{"formula": "monoclinic K3GaSe3", "sg": "P2_1/c, no. 14", "case": "(010)-plane biaxial strain: -4.5%, cell clamped out of plane", "xc": "DFT-PBE", "calculated band gap [eV]": 2.28}
{"formula": "orthorhombic La2YTaO7", "sg": "Cmmm, no. 65", "xc": "DFT-PBE", "volume [Å³ per atom]": 15.0}
{"formula": "romarchite (SnO)", "case": "under biaxial strain of -0.8% in the (100) plane", "xc": "PBE+D3(BJ)", "density of states within about 0.2 eV of the Fermi level [states/eV per atom]": 0.040, "energy relative to the unstrained cell [meV/atom]": 0.387, "mean in-plane stress, positive in tension [GPa]": -0.263}
{"formula": "hexagonal LaRu3Pb2", "sg": "P6/mmm, no. 191", "case": "at 1.5 GPa", "xc": "DFT-PBEsol", "change in volume [%]": -1.072}
{"formula": "cubic Hg3P2", "sg": "Pn-3m, no. 224", "xc": "MACE-MPA-0 (machine-learned potential)", "bulk modulus [GPa]": 49}
{"formula": "orthorhombic CuFeBr4", "sg": "Cmmm, no. 65", "xc": "rSCAN", "density of states within about 0.2 eV of the Fermi level [states/eV per atom]": 0.503, "spin polarisation near the Fermi level [%]": -23.69, "largest spin moment on one atom [μB]": 3.760}
{"formula": "FePTe3", "case": "sheet, +4% uniaxial strain in its plane, at right angles to a shortest lattice vector, other dimensions held", "xc": "DFT (LDA)", "remark": "doubtful", "work function [eV]": 4.98}
{"formula": "monoclinic Li2HfO3", "sg": "C2/c, no. 15", "xc": "mBJ", "remark": "doubtful", "hole mass (harmonic mean over directions) [m_e]": 1.797}
{"formula": "cubic Co2AlGa", "sg": "Fm-3m, no. 225", "case": "lattice parameters set to Co2MnGa values", "xc": "PET-OMat-S (machine-learned potential)", "bulk modulus [GPa]": 192}
{"formula": "rhombohedral FeCoSi4", "sg": "R-3m, no. 166", "case": "-1.2% axial strain in the [1-100] direction", "xc": "SCAN", "calculated band gap [eV]": 0.00}
{"formula": "monoclinic Re2W3S5Se5", "sg": "Cm, no. 8", "xc": "PET-OMAD-S (machine-learned potential)", "remark": "doubtful: it includes the strain energy of another functional's geometry", "formation energy [eV per atom]": -0.56}
{"formula": "trigonal InGa3N3As", "sg": "P3m1, no. 156", "xc": "DFT-PBE", "density [g/cm³]": 5.907, "mean distance to the nearest neighbour [Å]": 2.068, "lattice constant a [Å]": 3.494, "lattice constant c [Å]": 11.72, "mean distance from the N site to its 4 nearest neighbours [Å]": 2.097}
{"formula": "MgSb2O6", "sg": "P42/mnm", "xc": "DFT-PBEsol", "lattice constant a [Å]": 4.678, "lattice constant c [Å]": 9.315, "density [g/cm³]": 5.927, "mean distance to the nearest neighbour [Å]": 2.002, "experimental value": "a = 4.63, c = 9.21 Å (trirutile), density = 5.99 g/cm³ (byströmite, calculated from X-ray cell)"}
{"formula": "InGa2P2As", "sg": "P3m1", "case": "at 4 GPa", "xc": "DFT-r2SCAN", "change in volume [%]": -4.726}
{"formula": "cubic VCoSi", "sg": "F-43m, no. 216", "xc": "DFT (LDA)", "lowest optical phonon at the zone centre (negative if imaginary) [cm⁻¹]": 319.6}
{"formula": "orthorhombic AgCuS", "sg": "Pnma, no. 62", "xc": "PET-OMAD-S (machine-learned potential)", "formation energy [eV per atom]": -0.12}